First-principles data

At the r2SCAN+rVV10 level, polar o-Hf0.5Zr0.5O2 with 3.12% of the cations replaced by Zn and 1.56% of the O sites left vacant as compensation ((001) film, equibiaxial strain -2%, one SQS realization, cell contents Zr16Hf15ZnO63) shows a mean interatomic distance from Hf to its bonded neighbors of 2.113 angstrom.